Calculated properties

We ran DFT (r2SCAN) on CdIr3O8 in Cmmm, #65 and found that its formation energy from the elements is -0.9 eV per atom.

We ran DFT (r2SCAN) on ordered Fe3Ge0.5Si0.5 in P4/mmm, #123 and found that its formation energy from the elements is -0.1 eV per atom.

When Co2VO4 in P41 (temperature: 300) is calculated with Boltzmann equation in r2SCAN+U (remark: without scattering by spins), the average lattice thermal conductivity at 300 K (r2SCAN+U) is 10.98 W/m-K, the lattice thermal conductivity along the least conductive direction at 300 K (BTE, r2SCAN+U) is 10.75 W/m-K and the lattice thermal conductivity anisotropy κ_max/κ_min at 300 K (r2SCAN+U, BTE) is 1.06.

When LiGaGe2As4 in I-42m, #121 is calculated with DFT (r2SCAN), the average volume per atom is 23 Å3/atom.

We ran hybrid DFT (HSE06) on Co2O3 in R-3c and found that its formation energy from the elements is -1.3 eV per atom.

We ran DFT (r2SCAN) on TiReGe in P-62m and found that its formation energy from the elements is -0.5 eV per atom.

When Cd2PI in Pna21, #33 is calculated with hybrid DFT (HSE06), the theoretical smallest direct band-gap energy Eg,dir is 2.05 eV and the theoretical band gap with SOC is 1.97 eV.

We ran DFT (PBEsol) on ScTiB4 in Pmma, #51 and found that its G-modulus is 239 GPa and its elastic modulus is 533 GPa.